| Formula | Space group | System | Theory | Median free path (heat carriers) [nm] | Median speed (heat carriers) [km/s] | Median lifetime (heat carriers) [ps] |
|---|---|---|---|---|---|---|
| SnCd₂SiAs₄ | I-42m, #121 | at 300 K | r²SCAN+rVV10 | 85 | 1.9 | 45 |
| SrCaSn2O6 | Pmc21 | at 600 K | r2SCAN | 16 | 3.4 | 4.4 |